First-principles data

## β-Ga2O3 (C2/m), (100) surface, 17.9 Å film
HSE06@PBE results
calculated Eg (direct): 3.961 eV
experimental value: bulk Ga2O3 (β, C2/m): smallest direct gap 4.9 eV (ARPES)

## MgTiO3 (No. 12), neutral O vacancy (V_O) (5-fold site), 30-site supercell, all Δμ = 0 relative to the elemental phases
TPSS results
remark: doubtful: it includes the strain energy of another functional's geometry
formation energy E_f: 6.10 eV

## Hf2NbN3 (No. 71), neutral Hf vacancy (V_Hf), 30-atom supercell
PBEsol results
D(E) averaged from about 0.4 eV below to about 0.4 eV above EF: 0.325 states/eV per atom

## marshite (CuI), (110) face, film thickness 10.5 Å
optB88-vdW results
IP: 4.89 eV
experimental value: CuI (F-43m): ionisation energy 6 eV (photoemission threshold)

## Zn4Se2STe (Pm)
HSE06@PBE results
calculated band gap Eg: 1.68 eV

## LiPd2Sb (No. 225), neutral Li-on-Sb antisite defect (Li_Sb), 32-site supercell, all Δμ = 0 relative to the elemental phases
LDA results
remark: doubtful: it includes the strain energy of another functional's geometry
formation energy E_f: 1.14 eV

## InAl3N4 (P3m1), (11-20) surface, 4.8 Å film
PBEsol results
EA: 4.16 eV

## TaNbCP (P-6m2)
SevenNet-l3i5 (machine-learned potential) results
mean atomic volume: 16.9 Å³/atom

## WMoS2Te2 (No. 156), Cl substituting for S (Cl_S) (site 4 of 4), 25% Cl doping
PBE+D3(BJ) results
a-axis length: 3.314 Å
c: 26.20 Å
average bond length at the dopant site (3 nearest neighbors): 2.578 Å
ΔV/V (per-atom volumes): 1.152 %

## Si2CN4 (No. 41), (100) face, film thickness 5.5 Å
PBE results
EA: 2.87 eV

## Cd5S4Se (No. 160), neutral O interstitial defect (O_i), 30-atom supercell
PBE results
maximum host-atom displacement: 0.626 Å

## Ga2Sc3InN6 (No. 8)
PBE results
mh* (harmonic average over directions): 0.656 m0